Calculated properties

* MoWB (Cmcm): r2SCAN meta-GGA λ 0.444, average distance an electron travels between collisions at 300 K 7.656 nm
* TeSe2 (Fdd2): HSE06 hybrid DFT computed E_g 0.5 eV
* Ag₂CaSiTe₄ (I4̄2m, No. 121): r2SCAN+SOC computed E_g 1.4 eV
* Ra2LaMoO6 (Fm-3m), -0.5% biaxial strain in the (001) plane: DFT (PBEsol) density of states N(E) averaged over approximately E_F ± 0.2 eV 0.370 states/eV per atom, energy relative to the unstrained structure 0.746 meV atom⁻¹, average in-plane stress (σ_xx + σ_yy)/2 (tensile > 0) -1.514 GPa
* Mo₂RhNi (Pmmm, No. 47): DFT-LDA mean atomic volume 13 Å3/atom
* LuAlCO (R3̄m, No. 166): SevenNet-l3i5+D3(BJ) (machine-learned potential) compression modulus 183 GPa
* CaZnPb (P6₃mc, No. 186), P = 0.5 GPa: DFT-LDA mean atomic volume 23 Å3/atom
* HfThBr8 (I-4m2), on the lattice of HfThCl8: PET-MAD-S 1.6 (machine-learned potential) (remark: without LO-TO splitting) highest-frequency Γ mode without LO–TO splitting 285 1/cm
* BaSr₂Cu₃O₆ (C2/m, No. 12): PBEsol+DMFT largest long-lived d-shell local moment in the paramagnetic state 0.221 Bohr magnetons, instantaneous d-shell moment (maximum over sites) 0.900 Bohr magnetons, QP mass enhancement 1.345
* 1T-VS2 (P-3m1), +2.4% uniaxial strain along [11-20], other dimensions held: r2SCAN+D3(BJ) softest optical mode frequency at q = 0 (negative if unstable) 92.68 1/cm
* AgCuIn₂ (Amm2, No. 38): HSEsol (remark: doubtful: the k-mesh, or the interpolation on it, may be too coarse) density of states N(E) averaged over approximately E_F ± 0.2 eV 0.293 states/eV per atom, average v_F 11.63 10⁵ m/s
* Ag3PdNi (P2/m), at 16 GPa: DFT-LDA (remark: doubtful) maximum atom-resolved spin moment 0.000 Bohr magnetons
* LiZrRhPb (F4̄3m, No. 216): RPA@r2SCAN formation energy per atom -0.6 eV/atom
* beta-MoB (Cmcm, No. 63), biaxially strained by -0.5% in the (010) plane: PET-OMat-S (machine-learned potential) energy relative to the unstrained structure 0.902 meV atom⁻¹, average in-plane stress (σ_xx + σ_yy)/2 (tensile > 0) -2.694 GPa
* CrMn₂Ga (Fm3̄m, No. 225), biaxially strained by -1.2% in the (001) plane: BLYP net spin moment 0.9 μ_B/atom
* K₂NaIrH₆ (Fm3̄m, No. 225), biaxially strained by +0.8% in the (110) plane: DFT (PBEsol) mean atomic volume 13 Å3/atom
* TiSi₃C₄ (P3m1, No. 156), P = 7.5 GPa: DD-RSH-CAM computed lowest direct bandgap 2.228 eV
* Al₂S₂ClBr (Cm, No. 8), biaxially strained by -1.2% in the (010) plane: HSE06+D3 computed lowest direct bandgap 4.461 eV, energy relative to the unstrained structure 0.560 meV atom⁻¹, average in-plane stress (σ_xx + σ_yy)/2 (tensile > 0) -0.235 GPa
* Sr₂ScO₄ (I4/mmm, No. 139): HSE06 hybrid DFT compression modulus 109 GPa
* NbRhSi (F4̄3m, No. 216): DFT (PBEsol) m_h* (harmonic average over directions) 0.389 m_0, G_H 81.58 GPa, VRH Young's modulus 215.8 GPa, elastic stiffness coefficient c11 283.0 GPa, elastic stiffness coefficient c12 162.7 GPa
* Au₂Si (Cmc2₁, No. 36): r2SCAN meta-GGA density of states N(E) averaged over approximately E_F ± 0.2 eV 0.119 states/eV per atom, energy per atom referenced to the Fm3̄m structure 8.46 meV atom⁻¹
* Bi₄SSe₅ (C2/m, No. 12): PET-MAD-S 1.6 (machine-learned potential) compression modulus 27 GPa
* CdHfN₂ (R3̄m, No. 166): r2SCAN meta-GGA formation energy per atom -1.0 eV/atom
* SrInS₂Cl (C2/m, No. 12): r2SCAN meta-GGA m_h* (harmonic average over directions) 1.006 m_0